## elementary step Al(N(CH₃)₂)F₂* → N(CH₃)₂* + AlF₂* on Ni₂Al₃(101̄1) with Al termination
optB88-vdW//rev-vdW-DF2 results
remark: the same calculation in rev-vdW-DF2 missed its lab check; the barrier may be far too high, as the path may not begin at the reactant's lowest pose
activation energy from the adsorbed reactant: 1.12 eV
apparent activation energy relative to the gas-phase reactant: -1.89 eV

## the reaction ScBr* → Sc* + Br* on Sc/Si-terminated ScSi(010) (axes c < a < b)
optB88-vdW//rev-vdW-DF2 results
remark: the same calculation in rev-vdW-DF2 missed its lab check
activation energy from the adsorbed reactant: 0.58 eV

## reaction Ru(hfac)2(CO)2* → Ru(CF3C(O)CC(CF3)O)(hfac)(CO)2* + H* on Ru(0001) precovered with 3.8 CO per nm², 1.59 nm² cell, hfac: hexafluoroacetylacetonate
rev-vdW-DF2 results
remark: this method missed its lab check on clean surfaces' barriers; the barrier may be too high, as the path starts above the reactants' lowest state
activation energy from the adsorbed reactant: 1.10 eV
ETS(covered) − ETS(clean), both relative to the gas phase: 0.30 eV

## Ir(CH₂CHCH₂)₂(CH₂CHCH)(a) → Ir(CH₂CHCH₂)₂(a) + CH₂CHCH(a) on the iridium (100) surface
optB88-vdW//rev-vdW-DF2 results
remark: the same calculation in rev-vdW-DF2 missed its lab check
activation energy from the adsorbed reactant: 0.31 eV

## dissociation of adsorbed SiH₂I₂ into SiHI₂* and H* on Si-terminated WSi₂(112) (tetragonal phase) bearing 4.0 N(CH₃)₂ per nm², 1.24 nm² cell
RPBE//rev-vdW-DF2 results
remark: the barrier may be too low, as DFT didn't follow the whole path; the reactant is unbound in this method, so this means little
activation energy from the adsorbed reactant: 1.15 eV

## the reaction AlH2(EtCp)* → AlH(EtCp)* + H* on Al/Ru-terminated RuAl(110)
optB88-vdW//rev-vdW-DF2 results
remark: the same calculation in rev-vdW-DF2 missed its lab check; an adsorbate's ring lies on the surface, and has nearly left its metal; the top lies below the separated reactants or products
activation energy from the adsorbed reactant: 0.05 eV

## reaction AlH2(EtCp)* → AlH2* + (EtCp)* on Al/Co-terminated CoAl(110)
r²SCAN+rVV10//rev-vdW-DF2 results
remark: the same calculation in rev-vdW-DF2 missed its lab check; an adsorbate's ring lies on the surface, and has nearly left its metal; the saddle has no imaginary mode on a rigid slab; the energy of spin polarization is rev-vdW-DF2's; the slab's lower magnetic state isn't used
activation energy from the adsorbed reactant: 0.72 eV

## surface reaction SiBr₂CH₃_ads → SiBrCH₃_ads + Br_ads on C54-type TiSi₂(131) terminated by both Si and Ti atoms (axis convention a < b < c)
RPBE//rev-vdW-DF2 results
activation energy from the adsorbed reactant: 0.04 eV

## elementary step HCOOH* → CHOH* + O* on Mo(321) precovered with 2.4 cyclopentadienyl groups per nm², 1.67 nm² cell
optB88-vdW//rev-vdW-DF2 results
remark: the same calculation in rev-vdW-DF2 missed its lab check on clean surfaces' barriers; the layer has a lower arrangement that the search missed
activation energy from the adsorbed reactant: 0.20 eV
reverse activation barrier from the separately adsorbed products: 1.31 eV

## the reaction Ni(CH2CHCH2)(Cp)* → Ni(CH2CHCH)(Cp)* + H* on Ni/Si-terminated NiSi(010) (axes b < a < c)
optB88-vdW//rev-vdW-DF2 results
remark: the same calculation in rev-vdW-DF2 missed its lab check
activation energy from the adsorbed reactant: 0.86 eV
apparent activation energy relative to the gas-phase reactant: -1.71 eV

## cyclo[C(CH₂)CHCHCHCH]* + * → cyclo[C(CH)CHCHCHCH]* + H* on HfN(100) (Hf/N-terminated)
r²SCAN+rVV10//rev-vdW-DF2 results
remark: the same calculation in rev-vdW-DF2 missed its lab check
activation energy from the adsorbed reactant: 1.78 eV
apparent activation energy relative to the gas-phase reactant: -2.11 eV

## step Ta(CH₂)* → Ta* + CH₂* on the N-terminated ε-TaN(101̄1) face
optB88-vdW//rev-vdW-DF2 results
remark: the same calculation in rev-vdW-DF2 missed its lab check
activation energy from the adsorbed reactant: 0.74 eV

## the reaction Zr(CH3)2Cp2* → Zr(cyclo[CCHCHCHCH])(CH3)2(Cp)* + H* on Si-terminated ZrSi2(021) (axes c < a < b)
optB88-vdW//rev-vdW-DF2 results
remark: the same calculation in rev-vdW-DF2 missed its lab check; a lower path, on which other bonds change too, may exist
activation energy from the adsorbed reactant: 1.19 eV
apparent activation energy relative to the gas-phase reactant: -0.09 eV

## decomposition of surface-bound SiHCl₃ to surface-bound SiCl₃ and H on Si-terminated IrSi(011) (b < a < c) bearing an Si precoverage of 7.6 per nm², 1.57 nm² cell
rev-vdW-DF2 results
remark: this method missed its lab check on clean surfaces' barriers
activation energy from the adsorbed reactant: 0.20 eV
apparent activation energy relative to the gas-phase reactant: -0.25 eV
ETS(covered) − ETS(clean), both relative to the gas phase: 0.18 eV

## reaction Cu(P(CH3)3)(acac)* → Cu(P(CH3)3)* + acac* on Al/Cu-terminated η2-CuAl(001) (axes b < c < a), acac: acetylacetonate
r²SCAN+rVV10//rev-vdW-DF2 results
remark: the same calculation in rev-vdW-DF2 missed its lab check
activation energy from the adsorbed reactant: 0.43 eV
apparent activation energy relative to the gas-phase reactant: -3.18 eV

## dissociation of adsorbed SiH₂I₂ into SiHI₂* and H* on Si-terminated MoSi₂(112) (tetragonal phase) bearing 4.0 N(CH₃)₂ per nm², 1.24 nm² cell
rev-vdW-DF2 results
remark: this method missed its lab check on clean surfaces' barriers
activation energy from the adsorbed reactant: 0.93 eV
apparent activation energy relative to the gas-phase reactant: 0.52 eV